Calculated properties

Within DFT (r2SCAN), substitutional La on the Au site at the maximum of the generalized stacking fault energy (GSFE) curve for 1/6[112̄] slip on the (111) plane in cubic Au in Fm3̄m is found to have a Bader charge of La (on the site nearest the fault plane) of 1.66 e, a distance from La to its nearest atom (on the site nearest the fault plane) of 3.002 Å, a Bader charge of La (far from the fault) of 1.64 e, a distance from La to its nearest atom (far from the fault) of 3.002 Å and a relaxation volume (far from the fault) of 16.6 Å³.
an extra lanthanum atom in phosphosilicate glass with a 1:8 P-to-Si ratio (net charge +1, mean of the cells) was studied in DFT (r2SCAN) (remark: the glass is a bond-switching model), where its Bader charge of La (at the start of migration) equals 2.24 e, its net spin moment (at the start of migration) equals 0 μB, its distance from La to its nearest atom (at the start of migration) equals 2.16 Å and its strain energy of the glass (at the start of migration) equals 7.59 eV.
Within DFT (r2SCAN), substitutional La on the Mo site at the maximum of the generalized stacking fault energy (GSFE) curve for 1/2[11̄1] slip on the (110) plane in cubic Mo in Im3̄m is found to have a Bader charge of La (on the site nearest the fault plane) of 0.60 e, a distance from La to its nearest atom (on the site nearest the fault plane) of 2.786 Å, a Bader charge of La (far from the fault) of 0.40 e, a distance from La to its nearest atom (far from the fault) of 2.776 Å and a relaxation volume (far from the fault) of 8.6 Å³.
La substituting for Rh at the (111) coherent twin boundary in cubic Rh in Fm3̄m was studied in DFT (r2SCAN), where its Bader charge of La (on the site nearest the fault plane) equals 1.19 e, its distance from La to its nearest atom (on the site nearest the fault plane) equals 2.772 Å, its Bader charge of La (far from the fault) equals 1.19 e, its distance from La to its nearest atom (far from the fault) equals 2.764 Å and its relaxation volume (far from the fault) equals 13.3 Å³.
lanthanum interstitial in amorphous Si₃N₄ (net charge +1, mean of the cells) was studied in DFT (r2SCAN) (remark: a learned potential made the glass; an electronic state is unsure), where its Bader charge of La (at the transition state of migration) equals 1.95 e, its net spin moment (at the transition state of migration) equals 0 μB, its distance from La to its nearest atom (at the transition state of migration) equals 2.25 Å and its strain energy of the glass (at the transition state of migration) equals 9.38 eV.
A Hᵢ center in A-La₂O₃ (in the q = +1 charge state) was studied in DFT (r2SCAN), where its Bader charge of La (mean over 2 atoms 3.5 Å from the defect's centre) equals 2.10 e, its Bader charge of O (mean over 2 atoms 3.5 Å from the defect's centre) equals -1.36 e, its Bader charge of O (mean over 2 atoms 3.6 Å from the defect's centre) equals -1.44 e, its Bader charge of O (one atom 3.9 Å from the defect's centre) equals -1.36 e, its Bader charge of La (one atom 4.0 Å from the defect's centre) equals 2.09 e and its Bader charge of La (one atom 4.2 Å from the defect's centre) equals 2.09 e.
an extra La atom in amorphous Al2SiO5 (charge +3, mean over cells) was studied in DFT (r2SCAN) (remark: a learned potential made the glass), where its Bader charge of La (at the transition state of migration) equals 2.17 e, its net spin moment (at the transition state of migration) equals 0 μB, its distance from La to its nearest atom (at the transition state of migration) equals 2.27 Å and its strain energy of the glass (at the transition state of migration) equals 7.08 eV.